Calculated properties

Calculations on MgTiIrTl (space group F-43m) with GGA-PBEsol yield an elastic constant C44 of 50.75 GPa and a Poisson's ratio (Hill average) of 0.437.
With PET-OMat-S (machine-learned potential), we obtain for CaRuSn (space group P4/nmm) an elastic constant C44 of 11.72 GPa, a Poisson's ratio (Hill average) of 0.297, a longitudinal speed of sound in a polycrystal of 3.906 km/s, a transverse speed of sound in a polycrystal of 2.100 km/s and an elastic Debye temperature of 241.2 K.
Calculations on Sc2Ti3Ir (space group R-3m) with SevenNet-0 (machine-learned potential) (remark: doubtful: it relaxed to a cell whose proportions differ from the given one's by over 8%) yield an elastic constant C44 of 30.04 GPa, a Poisson's ratio (Hill average) of 0.430, a longitudinal speed of sound in a polycrystal of 4.831 km/s, a transverse speed of sound in a polycrystal of 1.696 km/s and an elastic Debye temperature of 216.9 K.
Calculations on Pd8Al (space group I4/mmm) with GFN1-xTB (tight binding) yield an elastic constant C44 of 37.49 GPa, a Poisson's ratio (Hill average) of 0.427, a longitudinal speed of sound in a polycrystal of 3.982 km/s, a transverse speed of sound in a polycrystal of 1.423 km/s and an elastic Debye temperature of 193.3 K.
Calculations on Y2CuGa (space group Fm-3m) with GGA-PBEsol yield an elastic constant C44 of 43.51 GPa, a Poisson's ratio (Hill average) of 0.290, a longitudinal speed of sound in a polycrystal of 4.514 km/s, a transverse speed of sound in a polycrystal of 2.454 km/s and an elastic Debye temperature of 294.2 K.
Calculations on LiAlTe2 (space group P-3m1) with PET-MAD-S 1.6 (machine-learned potential) yield an elastic constant C44 of 10.53 GPa, a Poisson's ratio (Hill average) of 0.309, a longitudinal speed of sound in a polycrystal of 3.495 km/s, a transverse speed of sound in a polycrystal of 1.837 km/s and an elastic Debye temperature of 211.0 K.
Calculations on Cs2Pb2O3 (space group R-3m) with MACE-MPA-0 (machine-learned potential) yield an elastic constant C44 of 6.62 GPa, a Poisson's ratio (Hill average) of 0.263, a longitudinal speed of sound in a polycrystal of 2.616 km/s, a transverse speed of sound in a polycrystal of 1.484 km/s and an elastic Debye temperature of 158.7 K.
Calculations on BiScO3 (space group R3c) with r²SCAN yield an elastic constant C44 of 42.18 GPa, a highest zone-centre vibration of the computed cell of 664.1 cm⁻¹, a Poisson's ratio (Hill average) of 0.297, a longitudinal speed of sound in a polycrystal of 4.607 km/s, a transverse speed of sound in a polycrystal of 2.476 km/s and an elastic Debye temperature of 343.0 K.
Calculations on V4C2AsSe (space group P-6m2) with PET-MAD-S 1.6 (machine-learned potential) yield an elastic constant C44 of 126.0 GPa, a Poisson's ratio (Hill average) of 0.241, a longitudinal speed of sound in a polycrystal of 7.103 km/s, a transverse speed of sound in a polycrystal of 4.150 km/s and an elastic Debye temperature of 598.7 K.
Calculations on VRh3Ga2 (space group P4/mmm) with PET-OMat-S (machine-learned potential) yield an elastic constant C44 of 96.67 GPa, a Poisson's ratio (Hill average) of 0.320, a longitudinal speed of sound in a polycrystal of 5.428 km/s, a transverse speed of sound in a polycrystal of 2.791 km/s and an elastic Debye temperature of 386.7 K.
With SevenNet-l3i5 (machine-learned potential), we obtain for Ca4MgSe5 (space group R-3m) an elastic constant C44 of 30.13 GPa, a Poisson's ratio (Hill average) of 0.276, a longitudinal speed of sound in a polycrystal of 4.770 km/s, a transverse speed of sound in a polycrystal of 2.651 km/s and an elastic Debye temperature of 299.1 K.
Calculations on In4P2BiSb (space group P3m1) with GGA-PBEsol yield an elastic constant C44 of 16.40 GPa, a Poisson's ratio (Hill average) of 0.308, a longitudinal speed of sound in a polycrystal of 3.643 km/s, a transverse speed of sound in a polycrystal of 1.918 km/s and an elastic Debye temperature of 204.4 K.
Calculations on ZrZn2Si (space group P4/mmm) with PET-OMat-S (machine-learned potential) yield an elastic constant C44 of 59.81 GPa, a Poisson's ratio (Hill average) of 0.260, a longitudinal speed of sound in a polycrystal of 5.183 km/s, a transverse speed of sound in a polycrystal of 2.952 km/s and an elastic Debye temperature of 386.6 K.
Calculations on CdCN2 (space group I-42d) with PET-OMat-S (machine-learned potential) yield an elastic constant C44 of 7.26 GPa, a Poisson's ratio (Hill average) of 0.416, a longitudinal speed of sound in a polycrystal of 4.005 km/s, a transverse speed of sound in a polycrystal of 1.519 km/s and an elastic Debye temperature of 197.8 K.
Calculations on SrCaAuAs (space group F-43m) with BEEF-vdW yield an elastic constant C44 of 14.74 GPa, a Poisson's ratio (Hill average) of 0.267, a longitudinal speed of sound in a polycrystal of 3.430 km/s, a transverse speed of sound in a polycrystal of 1.933 km/s and an elastic Debye temperature of 214.0 K.
With SevenNet-0 (machine-learned potential), we obtain for ScZrO (space group P4/nmm) an elastic constant C44 of 48.11 GPa, a Poisson's ratio (Hill average) of 0.387, a longitudinal speed of sound in a polycrystal of 5.581 km/s, a transverse speed of sound in a polycrystal of 2.401 km/s and an elastic Debye temperature of 324.1 K.